First-principles data

Task: estimate the PET-OMAD-S (machine-learned potential) result for In2GaAs2Sb in P1, No. 1.
Answer: average volume per atom 28.2 Å3/atom

Task: estimate the MACE-MPA-0 (machine-learned potential) result for hafnium scandium titanium antimonide (Hf3ScTi4Sb4) in I4mm, No. 107.
Answer: E_f -0.57 eV/atom

Task: estimate the hybrid DFT (HSE06) result for wurtz-stannite Cu2CdSiSe4 (+2% uniaxial strain along [100]) (remark: without LO-TO splitting).
Answer: ω_max(Γ) 425 cm⁻¹

Task: estimate the HSE06+BSE result for ScInAl2N4 in P2/m (+2% biaxial strain in the (001) plane, other dimensions held).
Answer: real part of the complex refractive index at 589 nm with excitonic effects 2.715

Q: What does rVV10 give for the Co-Sn compound CoSn in P63/mmc, No. 194?
A: The average volume per atom is 17.6 Å3/atom.

Task: estimate the DFT-PBEsol result for ordered Ba2PCl0.5Br0.5 in P2/m, No. 10.
Answer: bulk elastic modulus 30 GPa

Q: What does PET-MAD-S 1.6 (machine-learned potential) give for ordered BaZn2AlSi0.5Ge0.5 in Amm2, No. 38 (-2.25% uniaxial strain along [001], other dimensions held)?
A: The frequency of the lowest Γ-point optical mode (negative values denote imaginary frequencies) is 39.15 cm⁻¹.

Q: What does hybrid DFT (HSE06) give for ordered CdS0.4Se0.6 in I-4m2, No. 119?
A: The calculated bandgap energy is 1.71 eV.